Compound, Symmetry, Case, Method, Remark, Result, experiment
Sc2PbC, R-3m, -, GGA-PBEsol, -, E_f -0.66 eV/atom, -
LiNbO2, R3m, -, r2SCAN+rVV10, -, E_f -2.63 eV/atom, -
SiB2O5, P3_121, -, r²SCAN, -, E_f -2.71 eV/atom, -
Sn2BiSb4, R-3m, -, r²SCAN, -, mean atomic volume 29.8 Å³/atom, -
Fe2O3, Pnnm, -, r2SCAN+U, -, E_f -1.61 eV/atom, "Fe2O3 (trigonal, R-3c): formation enthalpy = -1.704 eV/atom (293 K)"
Ge2SeS, Pmc21, -, "AMSET (r2SCAN's bands fitted to HSE06's, with spin-orbit coupling)", -, "relative contribution of polar optical phonons to electron scattering in the pure crystal at 300 K 82 %; n-type power factor anisotropy at 300 K (AMSET, best-axis peak over worst-axis value at the same doping) 5.1; peak n-type thermoelectric power factor S²σ at 300 K along the most favorable axis, from AMSET 42.3 μW/(cm K²); σ (AMSET, ne = 10¹⁹ cm⁻³, T = 300 K) 299 S/cm; μe (n = 10¹⁹ cm⁻³, 300 K, AMSET) 187 cm²/(V s)", -
CsRb3(SeH)2I2, R3m, -, r2SCAN+rVV10, -, mean atomic volume 37.8 Å³/atom, -
HfTaCo, P4/mbm, -, r²SCAN, -, modulus of elasticity in shear 38 GPa; Young's modulus 107 GPa, -
Mg4Ti2O5N, P-3m1, -, r²SCAN, -, minimum plasma energy over polarizations 0.02 eV; ratio of the second-largest to the largest principal plasma energy 1; integrated solar absorptance A_sol of an optically flat surface 55 %; visible light transmittance of a film 200 nm thick 0.00 %; −ε′/ε″ (555 nm) 0.00; reflectivity R(λ = 555 nm) 41 %, -
SrSnV2WO11, Pc, -, r²SCAN, -, E_f -2.51 eV/atom, -
Ca6SiBi2, P21/c, -, r²SCAN, -, net magnetization 0.00 μ_B/atom, -
Mg4NiPt, I422, -, r²SCAN, -, bulk modulus B0 74 GPa, -
Sr2LaY2Se4I2, P-3m1, -, r2SCAN+rVV10, -, E_f -2.08 eV/atom, -
SrMgBiH, P4/nmm, -, HSE, -, mean atomic volume 24.1 Å³/atom, -
(1 1 1) SrLa3LuSi3O13 surface, P2_1, -, r²SCAN, perhaps lowered by a distortion, γ_surf 1.26 J m⁻², -
MoN, P-6m2, spin-orbit: if heavy, "phonons alone in r2SCAN, at 300 K", -, "r2SCAN electron-phonon resistivity at 300 K, SOC-corrected where applicable 27.83 μΩ·cm; electron MFP at 300 K (r²SCAN, incl. SOC correction if any) 3.4 nm", -
Fe2Ge, P-62m, -, r²SCAN, -, mean atomic volume 12.5 Å³/atom, -
Pr2RuCd4, P4/nmm, -, r²SCAN, -, E_f -0.28 eV/atom, -
Ba3Be4Si4B4O21, Pmn2_1, -, G0W0 with spin-orbit coupling, -, calculated VBM–CBM gap 9.50 eV, -
VW2Se2S2, P-1, -, r2SCAN+rVV10, -, E_f -0.67 eV/atom, -
ScTaN2, P6_3/mmc, -, r²SCAN, -, mean atomic volume 10.7 Å³/atom, -
Ca2TiO4, I4/mmm, (110) surface, r²SCAN, -, ionization energy 6.04 eV, -
NiGeO3, R-3, temperature: 300, Boltzmann equation in r2SCAN+U+rVV10, without scattering by spins, "r2SCAN+U+rVV10 mean lattice thermal conductivity κl at 300 K 19.8 W/mK; κ_lat along the lowest-conductivity axis (T = 300 K, BTE, r²SCAN+U) 18.16 W/mK; ratio of κph along the most conductive direction to that along the least conductive (300 K, Boltzmann equation, r²SCAN+U) 1.14", -
rhombohedral perovskite BiAlO3, -, -, r²SCAN, -, crystal density 8.47 g/cc; energy relative to the most stable decomposition products 53 meV/atom; atomization energy per atom 5.14 eV/atom, "density = 8.201 g/cm³ (perovskite, from unit-cell volume)"
(0 1 1) calcium-ferrite-type CaGa2O4 surface, -, -, r²SCAN, -, γ_surf 1.50 J m⁻², -
(1 0 0) Sr8As5Br surface, I-4, -, r2SCAN+rVV10, perhaps lowered by a distortion, γ_surf 0.90 J m⁻², -
Rb4Hf2(O2)F10, Pnnm, -, BSE on r2SCAN, -, O K-edge XLD 17.10 Mb; BSE core-exciton binding energy of the first O K-edge peak 6.5 eV, -
Zn5In18AlO5N19, Pm, -, r2SCAN+rVV10, -, bulk modulus B0 142 GPa, -
KYHf3CN4, P63mc, -, r²SCAN, -, E_f -1.55 eV/atom, -
(0 0 1) HfTaC2 surface, P4/mmm, -, r²SCAN, -, γ_surf 1.85 J m⁻², -
CdHfF6, Fm-3m, -, "HSE06 with spin-orbit coupling where it matters, over all directions", -, conduction-band effective mass 0.64 m0, -
CsKSb, Pnma, -, r2SCAN+rVV10, -, modulus of elasticity in shear 8 GPa; Young's modulus 21 GPa, -